When an As dangling bond backed by one each of As, Ga and In, with an O atom added, near the interface of Al2O3 on As-terminated In0.5Ga0.5As(001) (0.9 Å inside the In0.5Ga0.5As from interface 1, where its top As-terminated (001) surface meets Al2O3) is calculated with r²SCAN (remark: one site in one model; a lower electronic state wasn't relaxed; the site was built around H, so may be tight; a lower structure may be missing; the passivant also bonds to other atoms; not checked against measurements), the O binding energy at fixed charge state q = +1 (free-atom reference, positive = bound) is 4.78 eV.